Computed values

CHCCCH<sub>2</sub>CHCO/Rh(211) adsorption system
functional: optB88-vdW//rev-vdW-DF2
remark: the same calculation in rev-vdW-DF2 missed its lab check
formation energy w.r.t. CH<sub>4</sub>(g) + H<sub>2</sub>O(g) + H<sub>2</sub>(g): 6.01 eV

BBB/Mo(321) adsorption system
functional: r2SCAN+rVV10//rev-vdW-DF2
remark: the same calculation in rev-vdW-DF2 missed its lab check
energy of formation from BH<sub>3</sub>(g) and H<sub>2</sub>(g): -5.03 eV

interstitial O in amorphous InGaZnO4 (cooled at 3 K/ps), at a site where it rests at charge 0 as a peroxide ion, with O bonded to Zn at 2.05 Å, In at 2.24 Å, In at 2.26 Å, and O bonded to In at 2.13 Å, In at 2.17 Å, Fermi level at the conduction band minimum, against ½O2
functional: DFT-HSE06
remark: a learned potential made the glass; not checked against measurements, and a related check on crystals missed; a single hole may be bound too weakly; one site in one model; includes a lasting rearrangement of the glass
defect formation energy, q = -1: 0.61 eV

cyclo[C(CH(CH<sub>3</sub>)<sub>2</sub>)CHCH<sub>2</sub>C(CH<sub>3</sub>)CHCH](ads) on Ru(10-11)
functional: r2SCAN+rVV10//rev-vdW-DF2
remark: the same calculation in rev-vdW-DF2 missed its lab check
energy of formation from CH<sub>4</sub>(g) and H<sub>2</sub>(g): 6.47 eV